We ran r²SCAN+rVV10 on SnCl2 [R-3] and found that its crystal density is 3.35 g/cc, its energy above the convex hull of competing phases is 67 meV per atom and its cohesive energy (E_coh) is 3.18 eV atom⁻¹. In experiments on SnCl2 (Pnma), the cohesive energy is 870.6 kJ/mol (enthalpy of atomisation at 298.15 K). In experiments on SnCl2 (phase not stated), the density is 3.95 g/cm³ (orthorhombic).

We ran r²SCAN+U on CaMnTc2O6 [Pmc21] and found that its crystal density is 5.75 g/cc and its energy above the convex hull of competing phases is 12 meV per atom.